formula  symmetry  system  theory  remark  electron affinity [eV]  experimental value
Ag2HgSiSeTe3  Cm  (010) surface, 13.1 Å film  HSE06  -  4.3  -
(100) CdHgZnS3 surface  P21  d_slab = 12.0 Å  PBEsol  -  4.5  -
(10-10) hexagonal cadmium telluride surface  -  d_slab = 11.9 Å  PBEsol  -  4.0  CdTe (zinc blende, F-43m): electron affinity 4.28 eV (300 K)
(110) RhPSe surface  P213  d_slab = 8.2 Å  WC  -  4.6  -
(010) Pb7S5Se2 surface  P-1  d_slab = 8.5 Å  SG4  -  3.7  -
(100) Al5NP3As surface  Imm2  d_slab = 5.6 Å  rMS-RPBEl  -  4.9  -
MgHg3S3Se  R3m  (11-20) surface, 8.3 Å film  HISS+SOC  -  4.3  -
(010) Na2HgF4 surface  C2/m  d_slab = 6.8 Å  HSE06  -  3.6  -
(100) ordered Mg0.4Zn0.6Se surface  I-4m2  d_slab = 8.1 Å  HISS  -  3.3  -
(100) PtSnTe surface  Pca21  d_slab = 6.5 Å  HSE06  doubtful  4.3  -
C2N2H5Cl  Cmc21  sheet, 2 layers  rSCAN  doubtful  3.1  -
(010) CsNa2H3 surface  Immm  d_slab = 9.5 Å  HSEsol  -  0.7  -
TiP2S6  R3  isolated sheet, layer count 2  HSE06+D3  -  4.7  -
(100) K2MgGeS4 surface  C2  d_slab = 7.1 Å  r2SCAN  -  1.6  -
(010) SnSi8C surface  Cm  d_slab = 3.7 Å  HISS  -  4.2  -
(11-20) CsZnInCl6 surface  P312  d_slab = 6.5 Å  r2SCAN  -  3.6  -
(100) Al3PAs2 surface  C2  d_slab = 11.9 Å  optPBE-vdW  -  4.5  -
(100) Cs2NiBr5 surface  I4mm  d_slab = 15.0 Å  HSE06  -  5.8  -
(110) CuAsO4 surface  I41md  d_slab = 6.7 Å  PBEsol+U  -  7.5  -
Cs4TlCl5  I4  (110) surface, 22.7 Å film  HSE06  -  0.7  -
(100) NaCoF3 surface  Pnma  d_slab = 8.4 Å  r2SCAN+rVV10  not the ground state  3.8  -
(10-10) InAl2P2As surface  P63mc  d_slab = 10.4 Å  MGGAC  -  3.8  -
(100) Ba2CoB2O6 surface  C2/m  d_slab = 4.2 Å  r2SCAN  not the ground state  1.5  -
ordered Sb2Se1.5Te1.5  -  isolated sheet  r2SCAN  doubtful  4.6  -